First-principles data

gaseous BHBr, name: bromohydridoboron
functional: ωB97M-V without VV10//ωB97X-D3(BJ)
dipole moment μ: 0.49 D

single Ru_Sc defect 2.6 Å beneath the Sc-terminated ScSi(010) surface, axes c < a < b
functional: r2SCAN+rVV10 on rescaled rev-vdW-DF2 geometries
remark: the same calculation in rev-vdW-DF2 missed its lab check on pure metals; reference state: run without spin, though it may be magnetic
E_seg (vs. equivalent site 4.8 Å deep, negative when this site is preferred): 0.21 eV

one H2O molecule on free-standing monolayer h-BN with a divacancy, in its physisorption well
functional: r2SCAN+rVV10
remark: the molecule can also react with the sheet
centre-of-mass distance to the sheet's mid-plane: 2.62 angstrom
in-plane c.m. offset from the middle of the defect: 0.13 angstrom
angle between the line from the molecule's O to the mean of its H and the normal that points away from the sheet: 105 degrees
Bader charge q of the molecule: -0.01 e
smallest separation between hydrogen in the molecule and nitrogen in the sheet: 2.28 angstrom
smallest separation between oxygen in the molecule and boron in the sheet: 3.13 angstrom

Ni(CH2CHCH2)Cp adsorbed on Al/Ni-terminated NiAl(110) precovered with 2.1 CH2CHCH2 per nm², 0.94 nm² cell
functional: optB88-vdW//rev-vdW-DF2
remark: the same calculation in rev-vdW-DF2 missed its lab check on clean surfaces
formation energy (against Ni(CH2CHCH2)Cp(g)): -0.90 eV
E_ads − E_ads(clean surface), positive if weaker: -0.20 eV

4H-SiC (P63mc) at a substitutional Al doping level of 7.6×10²⁰/cm³ (1.56% of Si lattice sites), periodic array of neutral dopants, site beside 4 C (hexagonal), at the undoped r2SCAN lattice, site symmetry 3m, no spin-orbit coupling
functional: LAK on r2SCAN geometries
remark: not checked against measurements; another form is close in energy, and other methods may prefer it
Fermi level penetration into the valence band (rigid bands of the pure host, same hole density): 0.137 eV
Fermi-level DOS of the undoped crystal in the rigid-band approximation (RBA) at the same hole density p: 8.4e+21 per eV per cm³

non-crystalline In-Ga oxide of metal composition In:Ga = 1:2, O atom (bonded to 1 In and 2 Ga; 2.66 Å from the defect) at interstitial H (charge +1; as a hydroxyl; nearest metals Ga at 2.3 Å, In at 2.5 Å, In at 2.5 Å, Ga at 2.7 Å and Ga at 2.9 Å)
functional: LAK on r2SCAN geometries
remark: such values missed their lab check; a learned potential made the glass
C_Q(¹⁷O): 4.69 MHz

hydroxylated wurtzite ZnO(0001), with 5.6 bridging OH per nm², C atom (in C2H6Ga; bonded to 3 H and Ga; one of 2 alike) of the adsorbed product of the step O-H* + GaMe3 → O-GaMe2* + CH4, coverage 0.92 per nm²
functional: r2SCAN+rVV10
remark: the slab has an unscreened polarization field; the product may have lower forms
r(C-H): 1.09 angstrom
r(C-Ga): 1.97 angstrom
vertical distance above the highest heavy atom of the adsorbate-free surface: 2.8 angstrom

hydroxylated α-Al2O3(0001), with 15.3 bridging OH per nm², reaction O-AlMe(OiPr)* + H2O → O-Al(OH)(OiPr)* + CH4 (co-reactant's ligand exchange; following O-H* + AlMe2(OiPr) → O-AlMe(OiPr)* + CH4; the grafted Al is bonded to one O and one OH of the surface), 1.37 nm² cell
functional: transition-state theory on HSE06-D3(BJ)//r2SCAN+rVV10
remark: r2SCAN+rVV10 missed its lab check on barriers
log10 k (s⁻¹) for barrier crossing from the adsorbed state, 300 °C: 6.0
log10 k (s⁻¹) for barrier crossing from the adsorbed state, 400 °C: 7.0

gas-phase dissociative electron attachment e⁻ + GeH3(OMe) → GeH2(OMe)⁻ + H
functional: r2SCAN-D4//ωB97X-D3(BJ)
remark: not checked against measurements
0 K thermochemical limit for the reaction: 1.61 eV

a-In–Ga–Zn–O with cation ratio In:Ga:Zn = 5:1:6, O atom (bonded to 3 In and 1 Zn; 2.53 Å from the defect) at interstitial H (charge -1; as a hydroxyl; nearest metals In at 2.2 Å, Zn at 2.4 Å, Zn at 2.5 Å, In at 2.5 Å and In at 2.9 Å)
functional: r²SCAN
remark: not checked against measurements; a learned potential made the glass; metals trap two of the electrons, and in HSE06 such forms are almost never as stable as charge +1; includes a lasting rearrangement of the glass; without the cell's charged background, about 0.2 eV higher per unit of positive charge; with the core hole its sign may differ
initial-state O 1s binding energy relative to the average for oxygen in the defect-free film: 0.22 eV
initial-state O 1s core-level binding energy shift relative to the same atom in the defect-free structure: -0.19 eV

Al3Ti [I4/mmm], 0.2 at.% excess Ti, D022 structure
functional: r2SCAN + dilute-defect thermodynamics
remark: this method missed its lab check on diffusion in compounds
E_a,eff for V_Al-mediated diffusion along [001] at 300 °C (formation + migration): 3.38 eV
Q_eff ∥ c (300 °C, Al antisite-vacancy pair, formation + migration): 9.48 eV
effective activation energy of Al interstitial diffusion along the c axis at 300 °C (formation + migration): 4.22 eV
effective activation energy of Ti interstitial diffusion along the c axis at 300 °C (formation + migration): 4.63 eV

sublimation of solid Nb₂Cl₁₀ to gaseous Nb₂Cl₁₀, molecular crystal, space group P21/c, 2 formula units per primitive cell
functional: PBE0-D4//rev-vdW-DF2
remark: the same calculation in rev-vdW-DF2 missed its lab check on differences between like compounds
E_sub (no ZPE or thermal corrections): 106.5 kJ/mol
latent heat of sublimation at 298 K: 101.5 kJ/mol
DFT-D4 dispersion term in the electronic sublimation energy: 127.4 kJ/mol

NiSi [#62], Au interstitial migration, axes b < a < c
functional: r²SCAN
q_Bader(Au) at the transition state: -1.03 e
Au magnetic moment at the saddle point: 0.0 μ_B
V_rel (saddle point): 25.0 Å^3
minimum Au-Si distance at the transition state: 2.29 angstrom
minimum Au-Ni distance at the transition state: 2.39 angstrom

gas-phase reaction Si(NHEt)(NMe2)3 → SiH(NMe2)3 + HN=CHMe
functional: transition-state theory on CCSD(T)//PBE0-D3(BJ)
remark: not checked against measurements
log10 of the high-pressure-limit rate constant in s⁻¹ at 200 °C: -23.1
log10 of the high-pressure-limit rate constant in s⁻¹ at 300 °C: -16.8
log10 of the high-pressure-limit rate constant in s⁻¹ at 400 °C: -12.4

MeSO3H adsorbed on α-cristobalite SiO2(101) with 4.9 single silanols per nm², coverage 0.61 per nm², intact
functional: r2SCAN+rVV10
total Bader charge summed over the adsorbate atoms, net of nuclear charge: -0.01 e
change in vacuum level on adsorption: 0.43 eV

additional yttrium atom in the amorphous Si₄O₅N₂ matrix, Fermi level at mid-gap
functional: r²SCAN
remark: not checked against measurements; a learned potential made the glass
preferred charge state: 1 e

monoclinic HfO₂ [#14], point defect Cu_Hf, charge +1, spin 1, about C1 symmetry, nucleus: Hf with 7 O at 2.03 to 2.32 Å, 2.32 Å from the atom with the most spin
functional: HSE
remark: hardly checked against measurements for such a metal; a lower, rearranged state exists; the ground state is unsure; the isotropic part lacks core polarization
¹⁷⁷Hf principal hyperfine coupling constant (smallest in magnitude): -15.0 MHz
intermediate-magnitude principal value of the ¹⁷⁷Hf hyperfine tensor: -15.7 MHz
hafnium-177 hyperfine interaction tensor eigenvalue farthest from zero: -16.3 MHz

gas-phase dissociation TiCl2(OMe)2⁺ → TiCl2(OMe) + OCH3⁺ (rearranged)
functional: ωB97M-V//ωB97X-D3(BJ)
remark: not checked against measurements
dissociation energy at 0 K: 0.98 eV

O interstitial at an asymmetric CSL boundary in bcc Mo, Σ = 17, θ = 61.9°, boundary planes (1 -5 5)/(-7 -1 1), site ranked 26 of 60 from the most stable by a learned potential, 0.71 solute atoms per nm²
functional: GGA-PBEsol
remark: not checked against measurements
segregation energy vs. lowest-energy bulk site in Mo (E_seg < 0: bound): -1.81 eV

gas-phase dissociation HfCpF2⁺ → HfF2⁺ + Cp
functional: ωB97M-V//ωB97X-D3(BJ)
remark: not checked against measurements
dissociation energy at 0 K: 5.34 eV

the reaction Ta((CH3)3CNH)(NH)* → Ta(NH)* + (CH3)3CNH* on N-terminated ε-TaN(10-11)
functional: rev-vdW-DF2
TS Ta···N distance (bond cleavage): 3.08 angstrom
abs(ν_imag) at the TS, rigid slab: 119 cm⁻¹
q_Bader(ads) at the TS: -0.69 e
ΔZPE‡ (forward): -0.03 eV

oxidation of the Ge–Si bond in the SiGe cluster model Ge(SiH₃)(OH)₂-SiH₃ by Br₂ in aqueous solution, 3 further explicit waters, etchant at 1 mol/L, one-step oxidation
functional: r2SCAN-D4/SMD//B3LYP-D4
remark: this method missed its lab check
reactant-complex free energy at 25 °C, referenced to the free reactants: 19.2 kJ/mol
Gibbs energy at 25 °C of the activated complex (forming Ge···Br and Si···Br, breaking Ge···Si and Br···Br) minus that of the isolated reactants: 47.1 kJ/mol
ΔG of the product complex vs. separated reactants (25 °C): -285.7 kJ/mol

an isolated pair of neutral Cr and Kr atoms, lowest electronic state found
functional: scalar-relativistic r2SCAN
HOMO eigenvalue at an interatomic distance of 2 Å: -2.98 eV
HOMO eigenvalue at an interatomic distance of 2.2 Å: -3.14 eV
HOMO eigenvalue at an interatomic distance of 2.4 Å: -3.32 eV
HOMO eigenvalue at an interatomic distance of 2.6 Å: -3.47 eV
HOMO eigenvalue at an interatomic distance of 2.8 Å: -3.58 eV
HOMO eigenvalue at an interatomic distance of 3 Å: -3.66 eV

YNi₂Ge₂ [#139]
functional: RPBE
remark: not checked against measurements
ρλ along the a axis at constant λ: 12.8 ×10⁻¹⁶ Ω m²
ρ₀λ product along c (constant mean free path approximation): 9.39 ×10⁻¹⁶ Ω m²
direction-averaged ρ₀λ product (constant mean free path approximation): 11.4 ×10⁻¹⁶ Ω m²

aqueous-phase [SnF(OH)₃(H₂O)₂], octahedral, singlet
functional: B3LYP-D4/C-PCM with 12 explicit outer waters
average Sn–F bond length: 2.012 angstrom
average Sn–O distance to the hydroxo ligands: 2.041 angstrom
d_avg(Sn–OH₂): 2.198 angstrom
H-bond count with outer waters (solute as donor): 7
number of hydrogen bonds donated to the solute by outer-shell water molecules: 6

RhCl(CO)₂_ads + SiH₃_ads → Rh(CO)₂_ads + SiH₃Cl_ads over MnP-type RhSi(011) with Si termination (cell axes b < a < c)
functional: RPBE//rev-vdW-DF2
remark: further bonds break past the saddle
energy barrier measured from the isolated adsorbed reactants: 0.53 eV

non-crystalline In-Ga oxide of metal composition In:Ga = 1:5, Ga atom (bonded to 5 O at 1.88 to 2.02 Å) (the higher in coupling of 2 such), defect-free, quenched sample 2
functional: r2SCAN with semicore states
remark: such values missed their lab check; a learned potential made the glass
⁷¹Ga quadrupolar coupling constant C_Q: 24.4 MHz

an O vacancy in amorphous In-Ga-Zn oxide (In:Ga:Zn = 2:1:2), Fermi level at the conduction band minimum, against ½O2
functional: HSE06 (relaxed in HSE06)
remark: a learned potential made the glass; not checked against measurements; some of its traps are shallow in r2SCAN, and may ionise in a larger cell
standard deviation of the formation energy over sites, charge state 0: 0.36 eV

fcc Cu(111)/TiN(001)/fcc Cu(111) junction with 6 atomic layers of rock-salt TiN, listed from the bottom up, matched at 5:3:5 surface cells, strained by up to 2.3%, each crystal's close-packed rows turned from the last one's by 14° then 14°, the two leads aligned
functional: r²SCAN
remark: an idealized interface
interlayer distance from the TiN to the overlying Cu: 2.40 angstrom
shortest N–Cu interatomic distance at the upper Cu/TiN interface: 2.13 angstrom
shortest Ti–Cu interatomic distance at the upper Cu/TiN interface: 2.63 angstrom

bare (111) face of copper, inhibitor layer of N,N-dimethylaniline (bound by PhNMe2 → C8H10N* + ½ H2), 1.48 nm² cell
functional: RPBE//r2SCAN+rVV10
remark: r2SCAN+rVV10 missed its lab check on layers' densities and losses; this layer may not form
reaction energy per added molecule from 0 to 0.7 per nm²: 1.58 eV
reaction energy per added molecule from 0.7 to 1.3 per nm²: 1.79 eV

hexagonal La₂O₃, point defect Si_La, in its lowest form at each charge
functional: HSE
remark: not checked against measurements
lowest diagonal component of the elastic dipole tensor in its principal axes, for charge state +1 and a Fermi level at the valence band edge (positive if it swells the crystal): -9.6 eV
elastic dipole P_mid (intermediate eigenvalue, positive for outward expansion of the crystal), charge +1, E_F = VBM: -9.6 eV
most positive principal value of the elastic dipole tensor for charge state +1, Fermi level pinned at the VBM (positive for an expansive defect): 4.8 eV

gas-phase oxidative addition Ir(MeCp) + CH4 → IrH(MeCp)(CH3)
functional: PBE0-D3(BJ)//ωB97X-D3(BJ)
remark: the same calculation in ωB97M-V missed its lab check on transition metals' reaction enthalpies; strong spin-orbit coupling is left out
enthalpy change from reactants to products at 298 K: -216.0 kJ/mol